At the optB88-vdW level, Li2BaCaAs2 [P-3m1] shows a hole eff. mass (directional harmonic avg.) of 0.190 m_e, a Voigt–Reuss–Hill shear modulus of 33.70 GPa, a Hill Young's modulus EH of 80.30 GPa, a c11 of 96.75 GPa and a c12 of 18.54 GPa.
According to MACE-MPA-0 (machine-learned potential), LaBiCu₂O₂Te₂ [P4mm, No. 99] (remark: without LO-TO splitting) has a maximum zone-center phonon frequency (no LO-TO splitting) of 342 cm-1.
According to MGGAC, NaCaAsO4 [I-4] (remark: doubtful) has a hole eff. mass (directional harmonic avg.) of 9.149 m_e.
According to LDA, Cu₂ZnSiSe₂Te₂ [Fmm2, No. 42] has a θD^el of 266.6 K.
As measured, LiTaO3 (R3c) has a band gap of 4.7 eV. At the HISS level, ferroelectric LiTaO₃ [R3c, No. 161] shows a calculated bandgap of 6.26 eV.
According to DD-r2SCANH, ThSe₂Cl₂ [C2/m, No. 12] (-1.5% isotropic strain within the (001) plane) has a calculated smallest direct gap of 2.811 eV.
According to TASK, IrPt₅Ni₃ [P31m, No. 157] has an electronic density of states near the Fermi level (within about 0.2 eV) of 0.814 states/eV per atom, a spin polarisation in the vicinity of the Fermi level of -48.24 % and a maximum site-projected spin moment of 1.094 μB.
According to PET-MAD-S 1.6 (machine-learned potential), TaW2Mo3 [P4/mmm] has a c44 of 94.61 GPa, a polycrystalline Poisson's ratio ν (Hill average) of 0.293, a longitudinal wave speed cL in a polycrystal of 4.865 km/s, a transverse elastic wave velocity in the polycrystal of 2.634 km/s and a θD^el of 346.1 K.